Computed values

GeSi11 (space group R3), N substituting for Ge, 1 in 4 by PBEsol → calculated HOMO-LUMO gap 0.000 eV
monoclinic lanthanum vanadate (LaVO4) (space group P2_1/c, monoclinic), Ru at the vanadium position (Ru_V), 1 in 4 by optB88-vdW → calculated HOMO-LUMO gap 0.195 eV
tetragonal tantalum phosphide (TaP) (space group I4_1md, tetragonal), Sc at the Ta position (ScTa), 1 in 18 by HSE06 → calculated HOMO-LUMO gap 0.000 eV
monoclinic Hg3Zn3Se2Te4 (space group Cm, monoclinic), neutral Hg monovacancy (VHg) (site 2 of 3), 36-atom cell by PBEsol → calculated HOMO-LUMO gap 0.000 eV
SC16 gallium arsenide, Sn at the Ga position (SnGa), 1 in 32 by LDA → calculated HOMO-LUMO gap 0.000 eV
monoclinic CdHg6Te7 (space group Cm, monoclinic) by HSE06 → calculated HOMO-LUMO gap 0.077 eV
monoclinic SnSi6 (space group C2/m, monoclinic) by LDA → calculated HOMO-LUMO gap 0.000 eV
tetragonal BaCrS2 (space group P4/nmm, tetragonal), Al at the Cr position (AlCr), 1 in 8 by r²SCAN+rVV10 (remark: doubtful: the moment doesn't fit the electron count, so bands are partly filled on this k-mesh) → calculated HOMO-LUMO gap 0.000 eV
monoclinic Pd2Te3Se (space group P2_1, monoclinic) by rVV10 → calculated HOMO-LUMO gap 0.000 eV
pyrite-type palladium pernitride (space group Pa-3, cubic), As at the N position (AsN), 1 in 32 by HSE06 (remark: doubtful: the k-points may have missed a band edge, or a crossing of bands) → calculated HOMO-LUMO gap 0.092 eV
monoclinic In5GaAl2As8 (space group Pm, monoclinic), neutral In monovacancy (VIn) (site 3 of 5), 32-atom cell by r²SCAN+D4 (remark: doubtful: the moment doesn't fit the electron count, so bands are partly filled on this k-mesh) → calculated HOMO-LUMO gap 0.000 eV
tetragonal In2S2Se (space group I4_1md, tetragonal), P at the S position (PS), 1 in 16 by PBEsol → calculated HOMO-LUMO gap 0.337 eV